First-principles data

When La2Ni2SbAs (P-6m2) is calculated with r2SCAN meta-GGA, the 4p orbital population per As atom (occupied states) is 3.8 and the normalized first moment of the occupied As 4p projected density of states about E_F is -3.41 eV.